Compound, Symmetry, System, experiment, Method, Calculated E_gap [eV]
ordered Sn0.5Si0.5O2, "Cmmm, #65", (001)-plane biaxial strain: -4.5%, -, QSGW, 6.50
monoclinic As2Te3, -, -, "band gap = 1.0 eV (monoclinic, 0 K)", HSE06+D3(BJ), 0.50